DFT results

r2SCAN+rVV10 gives a polar o-phase (Pca21) HfO2 (111) film with 6 layers of metal ions and vacuum on both sides (polar axis c, 1×2 cell, with 2 × (OH⁻ added on the positive face and H⁺ added on the negative face), doped with 2 Y for Hf and 1 O vacancy per 90 Å² cell, dopants in the outermost cation layer at the polarization's positive face) (remark: not checked against measurements) a solution energy (taking up bixbyite Y2O3 and giving off monoclinic HfO2) of -1.128 eV per Y.
LDA on r2SCAN+rVV10 geometries gives a free-standing (110) film of 6 cation layers cut from rutile (P42/mnm) TiO2 (2×1 cell, bare, doped with 2 Y for Ti and 1 O vacancy per 38 Å² cell, dopants in the outermost cation layer) (remark: not checked against measurements; includes a lasting rearrangement of the host) a solution energy (taking up bixbyite Y2O3 and giving off rutile TiO2) of 0.306 eV per Y and a change on doping in the vacuum-level step (face near the dopants minus far face) of -0.57 eV.
LDA on r2SCAN+rVV10 geometries gives a free-standing (101) slab of tetragonal (P42/nmc) Hf0.5Zr0.5O2 with 6 cation layers (indexed on a 3.6 × 3.6 × 5.2 Å cell, Hf and Zr in alternate planes, bare, doped with 1 Y for Hf and 1 interstitial H per 45 Å² cell, dopants in the second cation layer) (remark: not checked against measurements; the doped film is only metastable) a solution energy (taking up bixbyite Y2O3 and H2O and giving off monoclinic HfO2) of -0.458 eV per Y and a change on doping in the vacuum-level step (face near the dopants minus far face) of 0.02 eV.